compound  system  method  remark  binding energy to the surface (negative if bound) [eV]
aniline adsorbed on α-cristobalite SiO2(101) with 4.9 single silanols per nm²  coverage 0.61 per nm², intact  RPA+rSE@PBEsol//r2SCAN+rVV10  the same calculation in CCSD(T)-corrected RPA+rSE missed its lab check  -0.80